First-principles data

crystal & symmetry & method & remark & energy of mixing from Mg2HgZnSe4 and Mg2CdZnSe4 in the R3m structure [meV/atom] \\
\hline
monoclinic Zn2HgCdMg4Se8 & Pm & N12 & doubtful: it includes the strain energy of another functional's geometry & 0.037 \\